SCAN run on w-BAs, neutral antisite B on the As sublattice, As-rich limit, 36-atom supercell (remark: doubtful: it includes the strain energy of another functional's geometry) finished: defect formation energy = 3.12 eV
GGA-PBEsol run on Ga2NP [P3m1], neutral N vacancy, 36-atom cell, from the pure elements finished: defect formation energy = 1.69 eV
r²SCAN run on tetragonal ordered KTa0.5Nb0.5O3 [P4/mmm], neutral O vacancy defect (next to 1 Nb and 1 Ta), 30-atom host supercell, chemical potentials taken from the elemental phases finished: defect formation energy = 6.20 eV
GGA-PBEsol run on trigonal NiCuAl intermetallic [P3m1], neutral antisite Ni on the Al sublattice, 27-atom host supercell, chemical potentials taken from the elemental phases finished: defect formation energy = -0.48 eV
GGA-PBE run on monoclinic ordered MgSn0.25Si0.75N2 [C2], neutral Mg vacancy defect (site 3 of 3), 32-atom host supercell, chemical potentials taken from the elemental phases finished: defect formation energy = 5.97 eV
r²SCAN run on tetragonal MgAl2S2Se2 [I4_1md], neutral Se self-interstitial, 28-atom host supercell, chemical potentials taken from the elemental phases (remark: doubtful: it includes the strain energy of another functional's geometry) finished: defect formation energy = 2.33 eV
SevenNet-0+D3(BJ) (machine-learned potential) run on indium arsenide InAs, neutral In vacancy defect, In-rich limit, 32-atom supercell finished: defect formation energy = 1.61 eV
SevenNet-0 (machine-learned potential) run on monoclinic tantalum niobium carbide Ta2Nb4C3 [C2/m], neutral Nb vacancy defect (site 2 of 2), 27-atom host supercell, chemical potentials taken from the elemental phases finished: defect formation energy = 3.73 eV